DFT results

Fd-3m Ge_(1−x)As_x with x = 1.56% (6.8×10²⁰ substitutional As atoms per cm³), periodic array of neutral dopants, at the undoped r2SCAN lattice, no spin-orbit coupling, conduction band edge taken at L / TASK on r²SCAN geometries (remark: the same calculation in HSE06 missed its lab check; the sampled k-points may miss some valleys) / Fermi energy EF above the valence-band maximum (VBM): 1.136 eV / increase in the optical absorption threshold energy: 0.474 eV / electron Drude effective mass: 0.173 mₑ / unscreened Drude plasma energy: 2.33 eV
amorphous-phase InGaZnO4, O atom (bonded to 1 In, 1 Ga and 1 Zn; 3.11 Å from the defect) at an O vacancy holding one H (charge +1; as H on metal; the missing O was bonded to 3 In and 1 Zn; nearest metals Zn at 1.8 Å, In at 2.2 Å, In at 2.3 Å, In at 2.5 Å and Zn at 3.0 Å) / r2SCAN (remark: not checked against measurements; a learned potential made the glass; without the cell's charged background, about 0.2 eV higher per unit of positive charge; with the core hole its sign may differ) / initial-state O 1s binding energy relative to the average for oxygen in the defect-free film: 0.06 eV / initial-state O 1s core-level binding energy shift relative to the same atom in the defect-free structure: 0.10 eV
reaction EtCpH* → (EtCp)* + H* on Ru/Si-terminated CsCl-type RuSi(110), EtCpH: 1-ethylcyclopentadiene / harmonic transition-state theory on r²SCAN+rVV10//rev-vdW-DF2 (remark: the same calculation in rev-vdW-DF2 missed its lab check on barriers) / 200 °C forward rate constant, log10(k/s⁻¹): 5.3 / 300 °C forward rate constant, log10(k/s⁻¹): 6.8 / 400 °C forward rate constant, log10(k/s⁻¹): 7.8 / base-10 logarithm of the per-site reverse rate constant in s⁻¹ at 300 °C and unit coverages: 6.9 / common logarithm of the reaction probability per molecule striking the surface from the gas at 300 °C: 0.0
nickel monoaluminide(201) surface in Pm-3m, unreconstructed, vicinal to Al-ended (100), second lowest-energy edge termination in PBEsol at midway chemical potentials, whose least coordinated atom is Al with 6 neighbours, with 0.5 more Al atoms per period than the crystal and its terraces would have / LDA on rescaled PBEsol geometries (remark: not checked against measurements) / specific surface energy (chemical potentials midway between the pure elements' limits): 2.61 J m⁻²
reaction Mo(Cp)* + O* → Mo(cyclo[CCHCHCHCH])* + OH* on Mo(111) / harmonic transition-state theory on RPBE//rev-vdW-DF2 / log10(kf/s⁻¹) at 200 °C, per site at unit coverages: -0.3 / log10(kf/s⁻¹) at 300 °C, per site at unit coverages: 2.0 / log10(kf/s⁻¹) at 400 °C, per site at unit coverages: 3.5 / base-10 logarithm of the per-site reverse rate constant in s⁻¹ at 300 °C and unit coverages: 10.9
amorphous SiO2 surface with an OH density of 4.1 nm⁻², H2 adsorbed on a full inhibitor layer of ethanol (bound by EtOH + OH* → C2H5O* + H2O; 3.4 per nm²), 1.45 nm² cell, gas at 10 Pa / transition-state theory on HSE06-D3(BJ)//r²SCAN+rVV10 (remark: r2SCAN+rVV10 missed its lab check on layers' densities and losses; one patch of a glass that a learned potential made; the slab has a lower form) / log10 θeq of the intact molecule at 250 °C, neglecting reactions: -6.8
the gas-phase dissociation SeMe → Se + CH3 / PBE0-D3(BJ)//ωB97X-D3(BJ) (remark: not checked against measurements) / ΔE_diss(0 K): 2.74 eV
gaseous Ir(C4H6), name: (butadiene)iridium / ωB97M-V//ωB97X-D3(BJ) / Ir-centred 5d character of the orbital holding the additional electron in the structurally relaxed anion: 62 % / Ir-centred 6s character of the orbital holding the additional electron in the structurally relaxed anion: 32 % / root-mean-square (RMS) radius of the orbital occupied by the extra electron in the geometry-optimized anion: 1.6 Å